trigonal Sb2TeY3 (#164) by DFT (PBEsol) -> density of states within about 0.2 eV of the Fermi level 0.300 states/eV per atom, shear modulus (Hill average) 38.18 GPa, Young's modulus (Hill average) 95.89 GPa, elastic constant C11 114.4 GPa, elastic constant C12 33.48 GPa, elastic constant C13 49.52 GPa
orthorhombic Ge3SSe2 (#38), (001) in-plane biaxial strain of +1.6%, no out-of-plane cell relaxation by HSE06 hybrid DFT -> density of states within about 0.2 eV of the Fermi level 0.038 states/eV per atom
hexagonal BGaV2 (#194) by HSE06 hybrid DFT -> density of states within about 0.2 eV of the Fermi level 0.248 states/eV per atom, shear modulus (Hill average) 114.3 GPa, Young's modulus (Hill average) 282.3 GPa, elastic constant C11 312.0 GPa, elastic constant C12 116.9 GPa, elastic constant C13 109.5 GPa
La2Pt3Zn3 (Amm2) by DFT-LDA -> density of states within about 0.2 eV of the Fermi level 0.559 states/eV per atom